Calculations on atomic O on I-precovered Mo(110) (6.2 I/nm²) (in-plane cell area 1.12 nm²) with r2SCAN+rVV10//rev-vdW-DF2 (remark: the same calculation in rev-vdW-DF2 missed its lab check on clean surfaces) yield a formation energy relative to H2O(g) and H2(g) of -1.46 eV and a change in adsorbate binding energy from the clean surface (positive = weakened, negative = strengthened) of 0.45 eV.

Calculations on Pd5 cluster on defective freestanding 1L-MoS2, with 1 of every 16 top-face S atoms missing (most favorable adsorption geometry found, cluster unreacted with the surface) with rev-vdW-DF2 (remark: the same calculation in r2SCAN+rVV10 missed its lab check; each separated part has a vacancy of its own) yield a −E_form per atom of the adsorbed cluster, relative to isolated adatoms (positive = stable) of -1.19 eV, a dissociation energy for loss of one atom as an isolated adatom of -1.31 eV and an energy cost of dividing into two surface-bound clusters with 3 and 2 atoms of -0.86 eV.